First-principles data

optB88-vdW//rev-vdW-DF2 gives Mo(PhEt)2 adsorbed on Mo(110) (PhEt: ethylbenzene) (remark: the same calculation in rev-vdW-DF2 missed its lab check on binding energies) a ΔG_ads (harmonic approximation, 200 °C, 10 Pa) of -0.77 eV, a ΔG_ads (harmonic approximation, 300 °C, 10 Pa) of -0.47 eV and a ΔG_ads (harmonic approximation, 400 °C, 10 Pa) of -0.18 eV.